Relaxed structures from a DFT study of Au on Si's site at the perfect screw dislocation in Si (Fd-3m)

They can include metastable forms and reference structures, such as a clean host or a free molecule. Learned potentials proposed many of the starting structures, and made any amorphous part.

The defect in the dipole's cell (AuSi575, net moment 1 μB), relaxed in r2SCAN:
576
Lattice="20.3435 -18.8596 1.9249 19.8426 18.8596 -1.9245 0 0 15.3992" pbc="T T T"
Si 28.892 9.813 -0.947
Si 13.283 8.969 -0.694
Si 26.658 9.072 -0.722
Si 13.279 6.612 -0.63
Si 15.504 9.771 -0.552
Si 24.411 13.009 -0.567
Si 17.764 5.876 -0.462
Si 24.439 5.928 -0.526
Si 19.973 9.039 -0.489
Si 22.195 9.844 -0.529
Si 15.502 12.129 -0.516
Si 22.188 12.203 -0.477
Si 19.982 6.682 -0.448
Si 17.72 12.933 -0.438
Si 17.792 3.522 -0.323
Si 17.693 15.288 -0.3
Si 19.906 16.105 -0.282
Si 15.735 0.363 -0.034
Si 39.042 0.379 0.029
Si 19.847 18.457 -0.032
Si 5.595 0.441 0.084
Si 28.794 0.509 0.314
Si 13.506 -2.812 0.356
Si 26.792 -2.695 0.437
Si 5.487 2.786 0.358
Si 34.521 3.464 0.404
Si 32.303 2.637 0.531
Si 11.32 -3.702 0.643
Si 7.718 3.51 0.604
Si 11.307 -6.021 0.72
Si 7.711 5.885 0.696
Si 29.122 -6.711 0.8
Si 30.017 6.664 0.86
Si 30.023 9.025 0.93
Si 9.056 -6.687 1.049
Si 9.925 6.655 1.041
Si 9.925 9.019 0.956
Si 31.354 -6.003 1.135
Si 31.217 -3.682 1.25
Si 27.769 5.991 1.185
Si 12.158 9.766 1.189
Si 25.547 9.849 1.249
Si 12.204 2.679 1.344
Si 27.76 3.666 1.265
Si 14.41 5.847 1.341
Si 25.545 12.214 1.308
Si 6.761 -2.665 1.382
Si 16.633 6.646 1.438
Si 23.325 6.708 1.41
Si 16.626 9.002 1.39
Si 23.319 9.065 1.379
Si 18.847 9.806 1.435
Si 14.381 12.912 1.397
Si 4.542 -3.488 1.508
Si 25.568 2.793 1.532
Si 14.425 3.488 1.488
Si 21.106 5.903 1.484
Si 18.837 12.162 1.481
Si 21.055 12.968 1.472
Si 33.45 -2.835 1.595
Si 10.285 -0.549 1.601
Si 18.918 2.735 1.635
Si 21.13 3.547 1.615
Si 21.024 15.322 1.614
Si 25.502 0.437 1.839
Si 33.411 -0.484 1.865
Si 16.783 -0.432 1.949
Si 23.339 -0.383 1.908
Si 35.654 0.337 1.944
Si 2.195 0.418 1.913
Si 12.404 0.354 1.879
Si 18.99 0.384 1.899
Si 6.675 -0.34 2.03
Si 19.151 -16.127 2.192
Si 21.364 -15.31 2.207
Si 21.286 -3.54 2.195
Si 16.834 -2.785 2.179
Si 23.501 -2.725 2.232
Si 21.346 -12.953 2.333
Si 19.09 -6.702 2.33
Si 21.309 -5.894 2.335
Si 14.621 -3.59 2.286
Si 35.641 2.689 2.282
Si 4.364 3.581 2.283
Si 16.88 -12.224 2.377
Si 23.566 -12.148 2.403
Si 16.876 -9.865 2.424
Si 23.567 -9.79 2.429
Si 19.098 -9.059 2.376
Si 14.633 -5.945 2.417
Si 28.025 -3.462 2.365
Si 14.657 -13.031 2.473
Si 25.79 -6.624 2.479
Si 10.154 -2.773 2.51
Si 12.414 -9.093 2.627
Si 25.787 -8.98 2.558
Si 12.417 -6.743 2.631
Si 28.022 -5.827 2.638
Si 31.158 3.471 2.579
Si 8.814 2.868 2.65
Si 31.155 5.839 2.71
Si 28.832 0.518 2.866
Si 8.71 0.563 2.929
Si 28.894 9.827 2.908
Si 7.935 -5.867 3.04
Si 11.059 5.852 3.034
Si 32.507 -6.74 3.1
Si 28.919 2.843 3.107
Si 7.946 -3.498 3.157
Au 30.214 -2.738 3.234
Si 11.061 3.485 3.177
Si 13.283 6.638 3.225
Si 26.666 6.711 3.166
Si 13.277 9.001 3.16
Si 26.664 9.07 3.152
Si 24.441 5.931 3.332
Si 15.504 9.782 3.299
Si 22.192 9.838 3.318
Si 15.498 12.139 3.335
Si 24.408 12.999 3.271
Si 17.758 5.869 3.385
Si 19.978 6.677 3.397
Si 19.971 9.033 3.358
Si 22.186 12.196 3.37
Si 17.717 12.942 3.414
Si 34.694 -3.591 3.465
Si 3.391 -2.717 3.489
Si 15.565 2.698 3.469
Si 17.782 3.512 3.521
Si 24.46 3.576 3.457
Si 36.912 -2.784 3.56
Si 22.25 2.766 3.56
Si 17.686 15.298 3.552
Si 19.899 16.109 3.572
Si 26.771 -0.34 3.704
Si 3.24 -0.377 3.827
Si 36.866 -0.431 3.804
Si 15.606 0.355 3.823
Si 22.298 0.415 3.824
Si 39.076 0.385 3.846
Si 19.828 18.459 3.841
Si 13.38 -0.46 3.926
Si 20.107 -0.403 3.851
Si 32.455 0.338 3.927
Si 5.406 0.439 3.901
Si 22.497 -16.091 4.104
Si 18.019 -15.355 4.149
Si 17.957 -3.571 4.117
Si 20.17 -2.755 4.091
Si 17.976 -5.925 4.249
Si 24.696 -3.487 4.197
Si 13.49 -2.804 4.204
Si 5.475 2.799 4.208
Si 18.003 -12.995 4.281
Si 24.694 -12.923 4.329
Si 20.225 -12.184 4.267
Si 20.223 -9.824 4.303
Si 22.447 -9.016 4.34
Si 15.757 -6.728 4.329
Si 22.447 -6.656 4.281
Si 26.956 -2.667 4.271
Si 34.516 3.484 4.27
Si 13.54 -12.245 4.444
Si 15.758 -9.085 4.364
Si 24.674 -5.846 4.368
Si 30.345 -0.543 4.362
Si 32.293 2.676 4.425
Si 26.918 -12.134 4.496
Si 13.54 -9.891 4.505
Si 26.923 -9.773 4.501
Si 11.258 -3.527 4.457
Si 7.66 3.692 4.488
Si 29.158 -6.622 4.643
Si 11.266 -5.902 4.556
Si 7.673 6.013 4.558
Si 29.151 -8.996 4.737
Si 30.022 6.648 4.7
Si 9.93 9.05 4.796
Si 30.021 9.013 4.772
Si 9.051 -6.669 4.907
Si 9.924 6.686 4.878
Si 31.399 -5.894 4.965
Si 27.808 5.879 5.044
Si 12.154 9.817 5.042
Si 31.529 -3.54 5.127
Si 27.82 3.502 5.146
Si 25.532 9.871 5.094
Si 6.77 -2.696 5.202
Si 12.214 2.648 5.221
Si 14.41 5.833 5.186
Si 16.627 9 5.237
Si 23.313 9.067 5.229
Si 25.53 12.225 5.16
Si 4.548 -3.503 5.344
Si 14.434 3.469 5.34
Si 21.099 5.906 5.332
Si 16.632 6.641 5.287
Si 23.316 6.709 5.26
Si 18.849 9.806 5.283
Si 18.842 12.163 5.328
Si 14.385 12.925 5.256
Si 21.062 12.972 5.319
Si 33.697 -2.773 5.449
Si 8.69 0.534 5.45
Si 25.587 2.783 5.381
Si 18.909 2.736 5.479
Si 21.121 3.551 5.459
Si 21.035 15.328 5.459
Si 6.571 -0.371 5.734
Si 16.78 -0.436 5.75
Si 33.685 -0.418 5.742
Si 18.97 0.384 5.721
Si 25.7 0.439 5.655
Si 23.475 -0.374 5.751
Si 2.194 0.415 5.811
Si 35.846 0.384 5.795
Si 12.3 0.323 5.872
Si 19.165 -16.124 6.033
Si 21.378 -15.313 6.05
Si 21.315 -3.529 6.037
Si 16.827 -2.786 6.016
Si 14.616 -3.596 6.129
Si 23.543 -2.718 6.074
Si 35.687 2.72 6.125
Si 4.359 3.575 6.138
Si 21.357 -12.956 6.179
Si 16.883 -12.213 6.23
Si 19.103 -9.05 6.228
Si 19.099 -6.693 6.181
Si 21.321 -5.885 6.184
Si 14.661 -13.017 6.334
Si 23.577 -12.15 6.251
Si 16.88 -9.855 6.275
Si 23.573 -9.793 6.278
Si 25.8 -6.642 6.334
Si 14.632 -5.95 6.257
Si 12.408 -9.091 6.448
Si 25.8 -9.006 6.405
Si 12.409 -6.734 6.432
Si 28.055 -3.484 6.361
Si 8.822 2.759 6.354
Si 28.026 -5.849 6.516
Si 10.161 -2.883 6.503
Si 31.126 3.483 6.463
Si 31.137 5.852 6.57
Si 10.266 -0.577 6.778
Si 30.379 -0.538 6.804
Si 28.891 9.814 6.75
Si 7.917 -5.863 6.898
Si 11.042 5.854 6.87
Si 32.493 -6.672 6.965
Si 7.913 -3.497 7.036
Si 30.294 -2.855 6.966
Si 11.03 3.484 6.994
Si 26.655 6.723 6.967
Si 13.279 8.984 6.987
Si 26.657 9.072 6.973
Si 28.917 2.762 7.104
Si 13.277 6.623 7.058
Si 15.503 9.775 7.146
Si 24.41 13.008 7.133
Si 17.764 5.877 7.237
Si 24.44 5.925 7.172
Si 19.973 9.04 7.21
Si 22.194 9.845 7.17
Si 15.502 12.132 7.183
Si 22.186 12.204 7.224
Si 3.411 -2.721 7.331
Si 15.582 2.703 7.325
Si 24.455 3.57 7.298
Si 19.983 6.683 7.25
Si 17.722 12.935 7.263
Si 34.757 -3.585 7.363
Si 36.951 -2.775 7.445
Si 22.242 2.765 7.398
Si 17.792 3.522 7.374
Si 17.717 15.289 7.416
Si 19.922 16.106 7.427
Si 32.427 0.345 7.632
Si 22.291 0.411 7.623
Si 13.57 -0.454 7.742
Si 3.369 -0.377 7.685
Si 20.084 -0.404 7.674
Si 26.673 -0.367 7.706
Si 36.881 -0.425 7.708
Si 15.735 0.362 7.663
Si 39.069 0.391 7.724
Si 19.853 18.457 7.671
Si 5.594 0.44 7.781
Si 20.168 -2.755 7.926
Si 22.49 -16.091 7.964
Si 18.051 -15.328 7.993
Si 17.952 -3.565 7.958
Si 18.021 -12.977 8.128
Si 20.238 -12.174 8.111
Si 20.229 -9.82 8.15
Si 22.445 -6.66 8.132
Si 17.969 -5.921 8.095
Si 24.661 -3.501 8.066
Si 13.503 -2.813 8.052
Si 28.772 0.558 8.061
Si 5.486 2.785 8.056
Si 34.535 3.483 8.108
Si 24.692 -12.928 8.188
Si 15.754 -9.082 8.215
Si 22.45 -9.016 8.187
Si 15.749 -6.724 8.178
Si 24.668 -5.859 8.217
Si 26.885 -2.695 8.191
Si 32.318 2.667 8.244
Si 13.527 -12.23 8.298
Si 11.318 -3.703 8.341
Si 7.718 3.509 8.302
Si 26.907 -12.125 8.394
Si 13.526 -9.865 8.353
Si 26.912 -9.774 8.381
Si 11.306 -6.022 8.418
Si 7.711 5.883 8.393
Si 29.151 -6.663 8.512
Si 29.147 -9.027 8.598
Si 30.015 6.672 8.559
Si 30.023 9.031 8.628
Si 9.055 -6.687 8.747
Si 9.926 6.652 8.737
Si 9.926 9.015 8.651
Si 31.365 -5.896 8.873
Si 27.763 6.011 8.884
Si 12.162 9.755 8.879
Si 25.547 9.848 8.947
Si 31.366 -3.526 9.001
Si 12.203 2.679 9.04
Si 27.751 3.693 8.966
Si 14.409 5.845 9.029
Si 25.545 12.213 9.007
Si 6.758 -2.666 9.083
Si 16.631 6.645 9.136
Si 23.325 6.707 9.107
Si 16.624 9.003 9.089
Si 23.318 9.065 9.077
Si 18.845 9.806 9.135
Si 14.379 12.91 9.099
Si 4.537 -3.488 9.209
Si 25.567 2.796 9.232
Si 14.424 3.486 9.18
Si 21.105 5.902 9.182
Si 18.835 12.162 9.184
Si 21.053 12.967 9.174
Si 33.593 -2.797 9.266
Si 10.284 -0.55 9.3
Si 18.917 2.735 9.332
Si 21.129 3.546 9.311
Si 21.023 15.321 9.327
Si 25.497 0.436 9.536
Si 33.495 -0.453 9.562
Si 16.782 -0.432 9.646
Si 23.333 -0.38 9.608
Si 2.199 0.416 9.615
Si 12.403 0.354 9.576
Si 18.989 0.384 9.594
Si 35.714 0.364 9.64
Si 6.671 -0.341 9.73
Si 19.163 -16.117 9.89
Si 21.373 -15.303 9.905
Si 21.282 -3.54 9.887
Si 16.833 -2.785 9.87
Si 23.492 -2.724 9.923
Si 21.351 -12.949 10.031
Si 19.091 -6.699 10.028
Si 21.309 -5.893 10.031
Si 14.621 -3.589 9.981
Si 35.662 2.708 9.982
Si 4.362 3.573 9.983
Si 16.887 -12.215 10.077
Si 23.569 -12.147 10.102
Si 16.879 -9.858 10.123
Si 23.568 -9.789 10.129
Si 19.1 -9.055 10.075
Si 14.633 -5.944 10.115
Si 14.664 -13.017 10.174
Si 25.792 -6.626 10.19
Si 28.043 -3.492 10.244
Si 10.154 -2.774 10.209
Si 12.415 -9.09 10.326
Si 25.788 -8.982 10.261
Si 12.418 -6.742 10.329
Si 8.811 2.865 10.349
Si 31.155 3.489 10.282
Si 28.028 -5.86 10.373
Si 31.153 5.852 10.41
Si 8.707 0.56 10.629
Si 28.788 0.575 10.554
Si 28.894 9.829 10.608
Si 7.934 -5.868 10.739
Si 11.059 5.844 10.73
Si 32.511 -6.756 10.79
Si 28.905 2.88 10.811
Si 13.282 8.978 10.848
Si 7.945 -3.498 10.857
Si 30.243 -2.769 10.926
Si 11.06 3.479 10.874
Si 13.286 6.621 10.918
Si 26.662 6.718 10.87
Si 26.663 9.075 10.854
Si 24.439 5.934 11.031
Si 15.502 9.778 11
Si 22.192 9.837 11.017
Si 15.492 12.135 11.038
Si 24.409 12.997 10.972
Si 17.757 5.868 11.084
Si 19.977 6.675 11.096
Si 19.97 9.032 11.057
Si 22.186 12.194 11.07
Si 17.71 12.939 11.118
Si 34.713 -3.595 11.178
Si 3.39 -2.721 11.197
Si 15.563 2.7 11.166
Si 17.781 3.511 11.219
Si 24.455 3.58 11.154
Si 36.923 -2.786 11.274
Si 22.245 2.769 11.259
Si 17.666 15.294 11.273
Si 19.884 16.105 11.286
Si 26.752 -0.335 11.416
Si 3.237 -0.38 11.532
Si 20.099 -0.401 11.549
Si 36.88 -0.433 11.511
Si 15.606 0.356 11.521
Si 22.289 0.418 11.521
Si 13.38 -0.459 11.624
Si 5.403 0.433 11.603
Si 32.494 0.355 11.594
Si 39.084 0.384 11.552
Si 19.822 18.455 11.55
Si 22.496 -16.094 11.804
Si 18.036 -15.342 11.849
Si 17.947 -3.57 11.811
Si 20.155 -2.754 11.779
Si 17.973 -5.925 11.946
Si 24.626 -3.491 11.909
Si 13.492 -2.804 11.902
Si 30.373 -0.554 11.859
Si 5.471 2.792 11.909
Si 18.01 -12.986 11.981
Si 24.688 -12.933 12.029
Si 20.23 -12.18 11.966
Si 20.221 -9.823 12.002
Si 22.443 -9.019 12.039
Si 15.755 -6.727 12.028
Si 22.435 -6.661 11.981
Si 26.843 -2.669 12.012
Si 34.52 3.487 11.967
Si 13.541 -12.239 12.144
Si 15.759 -9.083 12.064
Si 24.656 -5.853 12.069
Si 32.298 2.681 12.113
Si 26.91 -12.153 12.196
Si 13.54 -9.887 12.205
Si 26.909 -9.799 12.202
Si 11.26 -3.526 12.156
Si 7.656 3.681 12.189
Si 11.267 -5.901 12.255
Si 7.667 5.998 12.259
Si 29.138 -9.05 12.445
Si 29.142 -6.692 12.362
Si 30.02 6.653 12.402
Si 9.926 9.013 12.501
Si 30.021 9.016 12.473
Si 9.051 -6.667 12.606
Si 9.92 6.658 12.582
Si 31.394 -6.033 12.694
Si 27.804 5.887 12.75
Si 12.161 9.744 12.745
Si 31.402 -3.715 12.779
Si 25.532 9.871 12.798
Si 6.773 -2.697 12.903
Si 12.214 2.648 12.921
Si 27.812 3.514 12.854
Si 14.409 5.831 12.888
Si 16.627 8.997 12.938
Si 23.313 9.067 12.929
Si 25.531 12.225 12.862
Si 4.552 -3.505 13.047
Si 14.434 3.469 13.041
Si 21.097 5.906 13.032
Si 16.632 6.638 12.987
Si 23.315 6.71 12.96
Si 18.849 9.804 12.983
Si 18.842 12.161 13.028
Si 14.368 12.907 12.961
Si 21.062 12.97 13.019
Si 33.579 -2.819 13.103
Si 25.578 2.793 13.081
Si 8.69 0.531 13.151
Si 18.907 2.737 13.179
Si 21.119 3.552 13.16
Si 21.035 15.327 13.162
Si 33.655 -0.461 13.425
Si 6.572 -0.373 13.435
Si 18.967 0.385 13.422
Si 25.679 0.451 13.358
Si 16.778 -0.434 13.45
Si 23.456 -0.37 13.451
Si 2.188 0.41 13.517
Si 35.82 0.356 13.491
Si 12.301 0.323 13.572
Si 19.166 -16.126 13.735
Si 21.27 -3.533 13.736
Si 16.827 -2.785 13.716
Si 21.377 -15.317 13.752
Si 14.616 -3.594 13.829
Si 23.477 -2.717 13.769
Si 35.673 2.698 13.822
Si 4.354 3.567 13.84
Si 21.353 -12.961 13.88
Si 16.884 -12.213 13.93
Si 19.099 -9.053 13.928
Si 19.09 -6.697 13.881
Si 21.308 -5.889 13.883
Si 14.662 -13.015 14.033
Si 23.571 -12.159 13.952
Si 16.878 -9.856 13.975
Si 23.562 -9.804 13.977
Si 25.777 -6.663 14.03
Si 14.632 -5.949 13.957
Si 27.981 -3.512 14.039
Si 12.409 -9.089 14.149
Si 25.788 -9.024 14.104
Si 12.409 -6.732 14.133
Si 8.822 2.755 14.057
Si 27.999 -5.88 14.21
Si 10.165 -2.884 14.204
Si 31.123 3.477 14.155
Si 31.135 5.847 14.267
Si 30.356 -0.612 14.382
Si 10.267 -0.578 14.478
Si 7.918 -5.863 14.599
Si 30.223 -2.928 14.611
Si 11.042 5.847 14.577
Si 32.508 -6.774 14.66
Si 7.917 -3.498 14.737
Si 11.03 3.479 14.699
Si 26.656 6.723 14.675
Si 28.919 2.738 14.796
Si 3.411 -2.721 15.032
Si 15.582 2.706 15.028
Si 24.452 3.574 15.002
Si 34.638 -3.601 15.054
Si 36.869 -2.79 15.148
Si 22.24 2.767 15.101
Si 32.38 0.305 15.295
Si 22.285 0.414 15.329
Si 13.57 -0.453 15.444
Si 3.37 -0.377 15.387
Si 20.08 -0.403 15.377
Si 26.66 -0.359 15.396
Si 36.845 -0.44 15.414
Si 20.157 -2.754 15.636
Si 22.485 -16.096 15.667
Si 18.039 -15.342 15.693
Si 17.945 -3.565 15.664
Si 24.594 -3.516 15.738
Si 18.013 -12.988 15.828
Si 20.231 -12.183 15.812
Si 22.43 -6.67 15.83
Si 17.967 -5.922 15.798
Si 24.684 -12.938 15.889
Si 20.221 -9.828 15.85
Si 15.752 -9.083 15.916
Si 22.441 -9.025 15.887
Si 15.747 -6.726 15.88
Si 24.649 -5.869 15.911
Si 13.525 -12.233 15.997
Si 26.899 -12.142 16.095
Si 13.524 -9.868 16.053
Si 26.897 -9.796 16.079
Si 29.131 -9.063 16.296
